DFT results

product complex of the gas-phase protolysis Rh(cod)Cp + PH3 → Rh(PH2)(cod) + CpH, singlet; cod: 1,5-cyclooctadiene / r2SCAN-D4//ωB97X-D3(BJ) (remark: not checked against measurements) / enthalpy at 298 K relative to the separated reactants: 48.2 kJ/mol
amorphous 1:3:6 indium-gallium-zinc oxide, In atom (neighbours O at 2.13, 2.14, 2.19 and 2.22 Å; nearest metal Zn at 3.23 Å; 2.28 Å from the defect) with the most spin in its sphere at an O vacancy holding one H (charge 0; as H on metal; the missing O was bonded to 3 In and 1 Zn; nearest metals Zn at 2.3 Å, In at 2.3 Å, In at 2.3 Å, In at 2.6 Å and In at 3.0 Å) / DFT (r2SCAN) (remark: not checked against measurements; a learned potential made the glass; it may ionize in a larger cell; this method's Ga and In couplings were 30 to 70% too small in two measured radicals; the isotropic part lacks core polarization; this form is never the stable one in HSE06) / isotropic ¹¹⁵In hyperfine coupling: 4517 MHz / principal ¹¹⁵In hyperfine value (smallest in size): 4487 MHz / principal ¹¹⁵In hyperfine value (middle in size): 4490 MHz / principal ¹¹⁵In hyperfine value (largest in size): 4573 MHz